[DFT-r2SCAN] SrB2S4 in P2/m, Te-for-S substitution (site 2 of 2), 1-in-16 replacement: ΔE_sub = 1.75 eV
[DFT-HSE06] chalcopyrite ZnSiP2 in I-42d, Se-for-Si substitution, 1-in-8 replacement: ΔE_sub = 3.40 eV
[WC] ordered In0.75Ga0.25As0.5Sb0.5 in Amm2, Al-for-In substitution (site 2 of 2), 1-in-12 replacement (remark: doubtful: it includes the strain energy of another functional's geometry): ΔE_sub = -0.35 eV
[DFT-r2SCAN] Mg3Zn3S2Te4 in P1, Bi-for-Mg substitution (next to 2 S and 2 Te), 1-in-9 replacement: ΔE_sub = 3.38 eV
[DFT (LDA)] LiBaBi in P63/mmc, Sn-for-Bi substitution, 1-in-8 replacement (remark: doubtful: it includes the strain energy of another functional's geometry): ΔE_sub = 1.34 eV
[DFT (LDA)] ordered Mg0.375Cd0.25Zn0.375O in Cm, S-for-O substitution (site 4 of 8), 1-in-16 replacement (remark: doubtful: it includes the strain energy of another functional's geometry): ΔE_sub = 3.51 eV
[r2SCAN+D3(BJ)-ATM+SOC] body-centered cubic V, Ti on a lattice site, 1-in-32 replacement: ΔE_sub = 0.33 eV
[PET-OMat-S (machine-learned potential)] Ca2Pt3AlSi4 in C222, Pd-for-Pt substitution (4-fold site), 1-in-9 replacement: ΔE_sub = 0.36 eV
[DFT-HSE06] G-phase MnAl12, Ag-for-Mn substitution, 1-in-4 replacement (remark: doubtful): ΔE_sub = 0.46 eV
[MACE-MPA-0 (machine-learned potential)] BaTeO4 in P21/c, H-for-O substitution (site 3 of 4), 1-in-32 replacement (remark: doubtful): ΔE_sub = 3.37 eV
[r2SCAN+SOC] HfZrCS in P-3m1, Se substituting for S, 1 in 8 (remark: doubtful: it includes the strain energy of another functional's geometry): ΔE_sub = 0.83 eV
[DFT-HSE06] Zr2GaSb3 in P-4m2, Pb-for-Ga substitution, 1-in-4 replacement: ΔE_sub = 1.15 eV
[MACE-MPA-0 (machine-learned potential)] Hf2ZrTi3N6 in P3m1, Ta-for-Hf substitution (site 2 of 2), 1-in-8 replacement: ΔE_sub = 1.21 eV
[DFT-r2SCAN] NiAl in P-3m1, In-for-Al substitution (next to 9 Al and 3 Ni), 1-in-27 replacement (remark: doubtful): ΔE_sub = 0.61 eV
[r2SCAN+rVV10] Mg5Rh6Cu in C2/m, Au-for-Rh substitution (next to 2 Cu, 6 Mg and 6 Rh), 1-in-12 replacement: ΔE_sub = -0.75 eV
[DFT-r2SCAN] SbTe in P-3m1, Pd-for-Sb substitution (site 2 of 3), 1-in-24 replacement (remark: doubtful: it includes the strain energy of another functional's geometry): ΔE_sub = 0.12 eV